Simulation summary

With rev-vdW-DF2//r2SCAN+rVV10, we obtain for SiH2I2 adsorbed on a full inhibitor layer of (dimethylamino)trimethylsilane (bound by SiMe3(NMe2) + H* → SiC3H9* + C2H7N; 2.8 per nm²), less one molecule per cell, on non-crystalline SiO2 with 4.1 surface OH groups per square nanometer (in-plane cell area 1.45 nm²) (remark: not checked against measurements; one patch of a glass that a learned potential made; the slab has a lower form) a molecular adsorption energy (negative if bound) of -0.48 eV.
With ωB97M-V//r2SCAN+rVV10, we obtain for H2 adsorbed on a-HfO2 (6.7 OH/nm²) after dissociative adsorption of WCl5 into WCl4* and Cl* (in-plane cell area 1.19 nm²) (remark: not checked against measurements; one patch of a glass that a learned potential made) a molecular adsorption energy (negative if bound) of -0.07 eV.
With optB88-vdW//r2SCAN+rVV10, we obtain for bis(acetylacetonato)dioxomolybdenum adsorbed on a full inhibitor layer of acetic acid (bound by AcOH → C2H3O2* + ½ H2; 7.4 per nm²) on clean tungsten (110) surface (in-plane cell area 1.48 nm²) (remark: not checked against measurements) a molecular adsorption energy (negative if bound) of -1.01 eV.
With optB88-vdW//r2SCAN+rVV10, we obtain for H2O adsorbed on a full inhibitor layer of diethyl sulfide (bound by Et2S → C2H5S* + C2H5*; 2.5 per nm²) on bare Ru(0001) (1.57 nm² cell) (remark: r2SCAN+rVV10 missed its lab check on layers' densities and losses; the reference surface relaxed to a lower form) a molecular adsorption energy (negative if bound) of -0.34 eV.